Calculated properties

Q: What does HSE06 hybrid DFT give for As_O in glassy Zr₃₃.₃₃O₆₆.₆₇ (at.%) (remark: this method missed its lab check; a learned potential made the glass)?
A: The trap level σ over sites (vertical transition 0 → +1, energies from Ev) is 0.07 eV, the trap level σ over sites (vertical transition 0 → -1, energies from Ev) is 0.13 eV and the trap level σ over sites (vertical transition -1 → 0, energies from Ev) is 0.54 eV.

Task: estimate the r2SCAN+rVV10 result for glassy As₁₁Te₈₉ (remark: a learned potential made the glass).
Answer: specific heat capacity in the harmonic approximation at 500 K 0.203 kJ/(kg K) and specific heat capacity in the harmonic approximation at 600 K 0.204 kJ/(kg K)